With DFT-PBE, we obtain for NaAgCl2 (R-3m) a cell parameter a of 4.037 Å, a lattice parameter c of 19.21 Å, a density of 3.708 g/cm3 and a mean NN distance of 2.820 Å.
With DFT-PBE, we obtain for Nb2C (P-3m1) (at 12 GPa) an atomic volume of 13.5 Å³/atom.
With DFT-r2SCAN, we obtain for Ag2Cu3InSn2 (Pm) an electronic DOS in a window of about ±0.2 eV centered on the Fermi energy of 0.326 states/eV per atom.
Calculations on La4O4SSe (P2/m) (+2.4% biaxial strain in the (001) plane) with DFT-PBEsol yield a cell parameter a of 7.151 Å, a lattice parameter b of 4.127 Å, a lattice parameter c of 6.838 Å, a density of 6.013 g/cm3, a mean NN distance of 2.529 Å and a shortest Se nearest-neighbour distance of 3.067 Å.
With rev-vdW-DF2, we obtain for Sn5O6 (P21/c) an electron band mass of 0.67 m_e.
With DFT-PBE, we obtain for a sheet of MoSTe (-1% biaxial strain in its plane) a mean NN distance of 2.525 Å, a vertical distance between the top and bottom atoms of 3.403 Å, a shortest Mo nearest-neighbour distance of 2.429 Å and a maximum first-shell bond length around molybdenum of 2.718 Å.
Calculations on CoAl3 (Pm-3m) (+2.4% uniaxial strain along [111], other dimensions held) with DFT-PBEsol yield a minimum optical phonon frequency ω_min at the Γ point (imaginary modes negative) of 110.4 cm-1.
With DFT-PBEsol, we obtain for ZrNbC2 (R-3m) a heat of formation of -0.83 eV per atom.
Calculations on HfGe (Fm-3m) with DFT (LDA) (remark: without LO-TO splitting) yield a highest phonon wavenumber at q = 0 (without LO–TO splitting) of 233 cm-1.
Calculations on SnSi7 (P-43m) (+0.5% biaxial strain in the (001) plane) with MACE-MPA-0 (machine-learned potential) yield an elastic strain energy of 0.425 meV atom⁻¹ and an average in-plane normal stress (+ tensile, − compressive) of 0.611 GPa.
With DFT-PBE, we obtain for HfPtSi (F-43m) (+3% uniaxial strain along [001]) an elastic strain energy of 6.431 meV atom⁻¹ and a uniaxial stress (+ tensile, − compressive) of 3.648 GPa.
Calculations on PtAu (P-6m2) with PET-OMAD-S (machine-learned potential) yield an atomic volume of 16.0 Å³/atom.
Calculations on SnSi3O8 (Pmm2) (+2% uniaxial strain along [001]) with DFT-PBE yield a harmonic mean of the directional hole effective masses of 1.381 m_e, an elastic strain energy of 5.040 meV atom⁻¹ and a uniaxial stress (+ tensile, − compressive) of 8.745 GPa.
Calculations on layered double perovskite BaLaCo2O6 (+3% shear strain between [001] and [110]) with DFT-PBE yield an electronic DOS in a window of about ±0.2 eV centered on the Fermi energy of 0.823 states/eV per atom, a spin polarization near the Fermi level of -75.66 %, a maximum site-projected spin moment of 1.712 Bohr magnetons, an elastic strain energy of 3.255 meV atom⁻¹ and a τ_shear of 2.960 GPa.
Calculations on Nb3VC2 (P3m1) (+1.5% shear strain between [1-100] and [11-20]) with DFT-PBE yield an elastic strain energy of 1.266 meV atom⁻¹ and a τ_shear of 1.955 GPa.
With SevenNet-l3i5 (machine-learned potential), we obtain for HfSnSi2O8 (I-4m2) (remark: without LO-TO splitting) a highest phonon wavenumber at q = 0 (without LO–TO splitting) of 968 cm-1.